Simulation summary

compound & space group & system & method & result \\
\hline
tetragonal As1 Ca1 N1 Ni1 & P4/nmm, no. 129 & Ti incorporated on the Ca sublattice, 1 in every 8 substituted & r²SCAN & lattice constant a 3.694 Å; lattice constant c 8.517 Å; mean distance from the doped site to its 5 nearest neighbours 2.133 Å; change in volume per atom -1.546 % \\
trigonal Bi1 Pd2 Te3 & P$\bar{3}$m1, no. 164 & I incorporated on the Te sublattice, 1 in every 18 substituted & r²SCAN & lattice constant a 8.188 Å; lattice constant c 5.342 Å; mean distance from the doped site to its 3 nearest neighbours 2.811 Å; change in volume per atom 0.895 % \\
tetragonal Al1 Zn7 & I4/mmm, no. 139 & - & r²SCAN & lattice constant a 3.879 Å; lattice constant c 15.51 Å; density 6.899 g/cm³; mean distance to the nearest neighbour 2.729 Å; shortest distance between two atoms 2.725 Å \\
triclinic Br1 Ca5 Cl9 H5 & P1, no. 1 & two solute atoms far from each other & GGA-PBEsol & lattice constant a 10.78 Å; lattice constant b 10.88 Å; lattice constant c 11.03 Å; shortest distance between the two Br atoms 6.880 Å \\
In3Se & R-3m & - & r²SCAN & lattice constant a 3.993 Å; lattice constant c 23.26 Å \\
hexagonal Hf1 Mo1 N3 Zr1 & P$\bar{6}$m2, no. 187 & - & r²SCAN & lattice constant a 3.048 Å; lattice constant c 16.67 Å \\
In2Al2As3Sb & P3m1 & Bi substituting for Sb, 1 in 4 & r²SCAN & lattice constant a 4.252 Å; lattice constant c 13.99 Å; mean distance from the doped site to its 4 nearest neighbours 2.730 Å; change in volume per atom 0.556 % \\
chalcopyrite AgAlTe$_2$ & - & W incorporated on the Al sublattice, 1 in every 8 substituted & r²SCAN & lattice constant a 6.369 Å; lattice constant c 12.14 Å; mean distance from the doped site to its 4 nearest neighbours 2.627 Å; change in volume per atom 0.164 % \\
Cd4Hg3Te7 & Cm & As substituting for Te (site 1 of 7), 1 in 21 & r²SCAN & lattice constant a 8.007 Å; lattice constant b 4.622 Å; lattice constant c 26.55 Å; mean distance from the doped site to its 4 nearest neighbours 2.591 Å; change in volume per atom -1.211 % \\
tetragonal Co1 Si1 Y1 & P4/nmm, no. 129 & - & GGA-PBEsol & lattice constant a 3.903 Å; lattice constant c 6.637 Å \\
monoclinic As1 Nb3 P3 Ta1 & C2, no. 5 & Se incorporated on the P sublattice (next to 4 Nb and 2 Ta), Se doping level: 16.7% & r²SCAN & lattice constant a 4.778 Å; lattice constant b 11.57 Å; lattice constant c 4.777 Å; mean distance from the doped site to its 6 nearest neighbours 2.636 Å; change in volume per atom 1.337 % \\
tetragonal Cs3 Ir1 O4 & I4/mmm, no. 139 & Pt incorporated on the Ir sublattice, 1 in every 4 substituted & r²SCAN & lattice constant a 6.833 Å; lattice constant c 7.852 Å; mean distance from the doped site to its 4 nearest neighbours 1.885 Å; change in volume per atom 0.135 % \\